DFT results

perovskite KVF3 in Pm-3m | r2SCAN+U shifted to the HSE06 gap | lowest photon energy with direct absorption coefficient α_dir ≥ 10 μm⁻¹ 5.83 eV | optical absorption coefficient for vertical transitions at a wavelength of 589 nm 0.00 per μm | ideal solar conversion efficiency of a 0.5 micron thick PV cell without phonon-assisted absorption 0.0 %
Na2CrH2F8 in C2/m | r2SCAN+U | m* of holes at 10° from the c-axis 9.1 m0 | hole effective mass along [010] 26 m0 | effective hole mass along a direction tilted 10° from the normal to the b–c plane 29 m0
VNpPaO6 in P-31c | r2SCAN+U | mean Bader effective charge QB of Pa 2.93 e | mean Bader effective charge QB of Np 2.61 e | mean Bader effective charge QB of V 1.97 e | mean Bader effective charge QB of O -1.25 e
NiYCaS3 in Cmcm | r²SCAN | mean Bader effective charge QB of Ca 1.54 e | mean Bader effective charge QB of Y 1.97 e | mean Bader effective charge QB of Ni 0.38 e | mean Bader effective charge QB of S -1.29 e
EuHF10B2 in P2_1/m | r²SCAN | H 1s orbital occupancy per atom 0.3 | H 1s-band center vs. VBM (occupied states) -6.37 eV | F 2p orbital occupancy per atom 5.5 | F 2p-band center vs. VBM (occupied states) -2.76 eV
Np2Se5 in P4_2/nmc | r²SCAN | smallest selenium–selenium separation d_min 2.66 angstrom | NN Np–Se separation 2.96 angstrom
Fe2CuI6Br2 in P-1 | r2SCAN+U+rVV10 | principal EFG component Vzz at the Cu site -5.80 ×10²¹ V/m² | asymmetry parameter η of the Cu EFG tensor 0.03 | absolute value of eQV_zz/h at the copper nucleus 30.8 MHz | highest zero-field quadrupole resonance frequency of the Cu nuclei 15.4 MHz | principal EFG component Vzz at the Fe site -4.39 ×10²¹ V/m² | asymmetry parameter η of the Fe EFG tensor 0.58
In4TiMg2 in I4/mmm | r²SCAN | 3d-projected local density of states at the Fermi level per eV per titanium atom 0.66 | 5s-projected local density of states at the Fermi level per eV per indium atom 0.028 | 5p-projected local density of states at the Fermi level per eV per indium atom 0.26
Ag3Na4RbF12 in Im-3 | r²SCAN | m(Ag) 0.37 μ_B | m(F) 0.07 μ_B
MgSrB2O5 in P2_1/c | r2SCAN shifted to the HSE06 gap | n (E ∥ a, λ = 589 nm) 1.62 | index of refraction for b-polarized light (589 nm) 1.68 | refractive index at 589 nm normal to the ab plane 1.68
Ga4Ir2RuSr in R-3m | r²SCAN | ρλ product along the least favorable axis 74.0 ×10⁻¹⁶ Ω m²
HgCu2SiTeS3 in Cm | r²SCAN | electron effective mass me* at 4° from a 0.16 m0 | electron effective mass along the b axis 0.21 m0 | electron mass 4° off the ab-plane normal 0.27 m0